Simulation summary

We ran r2SCAN+rVV10 on HfO2 (monoclinic, P21/c) with La at 12.5% of the cation sites, clustered on neighbouring sites, and charge-balancing vacancies at 3.12% of the O sites (supercell of Hf28La4O62, σ_ij = 0 for all components) and found that its mean bond length of La is 2.391 Å and its mean bond length of O is 2.135 Å.